Computed values

With HSE06 ΔSCF on r2SCAN+rVV10 geometries, we obtain for a surface Hf atom (bonded to 6 O, and to O of the adsorbate; 1.9 Å below the adsorbate-free surface's top heavy atom; one of 2 alike) beside the adsorbed product of the step Mo(CO)6 → Mo(CO)5* + CO on hydroxylated m-HfO2(-111) with terminal and bridging OH coverages of 2.3 and 2.3 nm⁻² (areal coverage of 0.76 per square nanometer) (remark: its lab check passed, but had no case like this; its calibration, in a metal, may not carry over; the product may have lower forms; less sure for a transition metal in a compound) a Hf 4f7/2 core-level binding energy (CLBE, from the surface's pre-adsorption vacuum level, aligned to one measured peak) of 21.50 eV.

Calculations on the reaction O-SiH2I* + O3 → O-SiHI(OOOH)* (oxidant's insertion; following O-H* + SiH2I2 → O-SiH2I* + HI; the grafted Si is bonded to one O of the surface) on hydroxylated (101) surface of α-cristobalite SiO2, 4.9 OH nm⁻², all single silanols (lateral cell area of 1.63 nm²) with rev-vdW-DF2//r2SCAN+rVV10 (remark: not checked against measurements; its electronic state is in doubt; one determinant describes ozone poorly) yield a forward reaction barrier from the adsorbed state of 0.34 eV, a transition-state energy relative to the separated reactants of -0.06 eV, a reverse activation barrier E_a(rev) of 3.39 eV and an effective energy barrier (largest climb from any state to any later state on the path) of 0.34 eV.

Calculations on an In atom (neighbours O at 2.01, 2.07, 2.08 and 2.13 Å; nearest metal In at 3.19 Å; 2.87 Å from the defect) at an O vacancy (charge +1; the missing O was bonded to 3 In and 1 Zn; nearest metals In at 1.7 Å, Zn at 2.4 Å, In at 2.7 Å, In at 2.9 Å and In at 2.9 Å) in amorphous oxide of In and Zn in the atomic ratio 5:1 with r2SCAN (remark: a learned potential made the glass; it may ionize in a larger cell; this form is never the stable one in HSE06) yield a site-projected s spin magnetisation (PAW sphere) of 0.006 electrons, a p-orbital spin population in the atom's PAW sphere of -0.001 electrons and a local d spin magnetization in the PAW sphere of 0.000 electrons.

Calculations on an O vacancy near the interface of m-HfO2(001) on a-SiO2 (z = 0.5 Å into m-HfO2, with z = 0 at interface 2) with HISS (remark: one site in one model; shallow levels aren't counted; includes a wider rearrangement of the stack) yield a lowest-formation-energy charge state at the VBM of monoclinic HfO2 of 2 e and a defect charge state favoured when the Fermi level sits at the conduction-band minimum of m-HfO2 of -2 e.